Simulation summary

At the r2SCAN meta-GGA level, a Rh_{C} center in 4H-SiC (at the 2a Wyckoff position with 4 Si nearest neighbours, average distance 1.89 Å) (remark: this charge state isn't settled) shows a Bader charge on Rh for defect charge state q = +1 of -1.89 e and a Bader charge on Rh for defect charge state q = -1 of -1.85 e.